First-principles data

With HSE06 on r2SCAN geometries, we obtain for an O atom (bonded to 1 In and 3 Zn; 2.94 Å from the defect) at an O vacancy holding one H (charge -1; as H on metal; the missing O was bonded to 3 In and 1 Zn; nearest metals In at 1.7 Å, Zn at 2.0 Å, Zn at 2.2 Å, Zn at 2.7 Å and Zn at 3.0 Å) in amorphous In-Zn-O with In:Zn = 1:3 (remark: such values missed their lab check; a learned potential made the glass; it may ionize in a larger cell; metals trap two of the electrons, and in HSE06 such forms are almost never as stable as charge +1) an electric quadrupole coupling constant C_Q of the O-17 nucleus of 4.23 MHz.

Calculations on gaseous Zn(GeH3) (name: (germyl)zinc) with ωB97M-V//ωB97X-D3(BJ) (remark: not checked against measurements) yield an IE_ad of 6.82 eV.

Calculations on the 12 O atoms (those within 4 Å of the defect) at an O vacancy holding one H (charge -1; as H on metal; the missing O was bonded to 2 Ga and 1 Zn; nearest metals Ga at 1.9 Å, Zn at 2.1 Å, Ga at 2.7 Å, Ga at 3.1 Å and Zn at 3.4 Å) in amorphous InGaZnO4 with DFT (r2SCAN) (remark: not checked against measurements; a learned potential made the glass; it may ionize in a larger cell; metals trap two of the electrons, and in HSE06 such forms are almost never as stable as charge +1; without the cell's charged background, about 0.2 eV higher per unit of positive charge) yield an average initial-state O 1s core-level binding energy shift relative to the same atoms in the defect-free structure of -0.09 eV.

With ωB97M-V/C-PCM//B3LYP-D4, we obtain for the aqueous cleavage of the Si-O bond of Si(OH)2-O in the ring Si(OH)2O(SiH2O)2 (a cluster model of strained SiO2) by water (3 further explicit waters, in pure water, associative path) (remark: this method missed its lab check) a Gibbs free energy of the reactant complex relative to the separated reactants at 25 °C of 14.4 kJ/mol, a G(TS1) − G(separated reactants) for Si–O formation at 25 °C of 48.3 kJ/mol, a Gibbs free energy of the first intermediate (adduct) relative to the separated reactants at 25 °C of 49.5 kJ/mol, a free energy of intermediate 2 (an adduct) with respect to the isolated reactants at 25 °C of 87.4 kJ/mol and a ΔG of the product complex vs. separated reactants (25 °C) of 9.4 kJ/mol.

With HSE06 on r2SCAN geometries, we obtain for a Zn atom (bonded to 5 O; to 4 O without the defect; 3.95 Å from the defect) at interstitial H (charge +1; as a hydroxyl; nearest metals Zn at 2.3 Å, Zn at 2.4 Å, Ga at 2.5 Å, In at 2.9 Å and In at 2.9 Å) in amorphous indium gallium zinc oxide with an atomic ratio of In:Ga:Zn = 2:1:3 (remark: such values missed their lab check; a learned potential made the glass) a ⁶⁷Zn C_Q of -9.9 MHz.

With DFT (r2SCAN), we obtain for one impact of a neutral 5 eV H atom on two-dimensional MoS2 monolayer (incident along the normal, on a line that passes 1.44 Å from S at the top and 1.89 Å from S at the top, slab at 0 K, at the moment of the greatest force on the projectile) (remark: not checked against measurements; one trajectory, not a mean) a potential energy U, with U = 0 for the slab at rest and the projectile infinitely far away of 0.43 eV.

With ωB97X-D3(BJ), we obtain for the gas-phase protolysis Rh(CH2CHCH2)3 + HCl → Rh(CH2CHCH2)2Cl + CH3CHCH2 a r(Rh–Cl) for the bond formed in the first product of 2.34 Å, a Mayer bond order of the new Rh-Cl bond in the first product of 0.78, a charge on Rh in the first product from Hirshfeld population analysis of 0.38 e, a distance between the newly bonded H and C atoms in the second product of 1.10 Å and a Mayer bond order of the second product's new hydrogen–carbon bond of 0.96.

Calculations on the reaction MeCpH* → (MeCp)* + H* on Rh(211) (MeCpH: 1-methylcyclopentadiene) with harmonic transition-state theory on RPBE//rev-vdW-DF2 yield a log10(kf/s⁻¹) at 200 °C of 5.8, a log10(kf/s⁻¹) at 300 °C of 7.1, a log10(kf/s⁻¹) at 400 °C of 8.0, a log10 kb (s⁻¹ per site, unit coverages) at 300 °C of 4.0 and a log10 of the probability of reaction per surface impingement from the gas at 300 °C of -0.1.

With r2SCAN-D4//PBE0-D3(BJ), we obtain for the gas-phase reaction AlMe3 + H2S → AlMe2(SH) + CH4 (remark: not checked against measurements) a ΔH_298K for the reaction of -126.0 kJ/mol.

With DFT (r2SCAN), we obtain for Ce-doped t-ZrO2 (P42/nmc, 37.5% Ce on cation sites) (stress-free, one quasi-random Zr20Ce12O64 cell) (remark: not checked against measurements) a calculated band-gap energy (counting any defect levels) of 2.3 eV.

Calculations on a freestanding HfO2 membrane with (100) faces and 8 cation layers, derived from the tetragonal P42/nmc polymorph (indexed on a 3.6 × 3.6 × 5.2 Å cell, with 1 NH3 taken up on each face per 37 Å² cell) with PBEsol on r2SCAN+rVV10 geometries (remark: not checked against measurements; it may have no barrier to the lower form; only metastable) yield a surface energy γ (mean of both faces, relative to the crystal and free NH3 at 0 K) of 0.9 J/m2 and a formation energy relative to monoclinic P21/c bulk and gas-phase NH3 at 0 K of 400.2 meV per cation.

With rev-vdW-DF2, we obtain for an adlayer of NO on Al/Ni-terminated NiAl(110) (0.94 nm² cell) (remark: not checked against measurements) an average adsorption energy per adsorbate at a coverage of 17.0 nm⁻² (negative if bound) of -1.19 eV.